Calculated properties

Compound  Case  Functional  Remark  Standard Gibbs energy change (ΔG°, 25 °C) [kJ mol⁻¹]
aqueous conversion of [Y(C2H3O2)(OH)(H2O)5]⁺ (distorted dodecahedral, singlet, ligand bound by 2 carboxyl O) to [Y(C2H3O2)(OH)(H2O)6]⁺ (square antiprismatic, singlet, ligand bound by 1 carboxyl O)  balanced by liquid water; ligand, in any protonation state: acetate  r²SCAN-D4/SMD//B3LYP-D4 with no outer waters  not checked against measurements  8.6
aqueous conversion of [NiCl4(H2O)2]⁻ (octahedral, doublet) to [NiCl4]⁻ (tetrahedral, quartet)  stoichiometry completed with H₂O(l)  LC-ωPBE-D3(BJ)/SMD//B3LYP-D4 with no outer waters  not checked against measurements  -28.6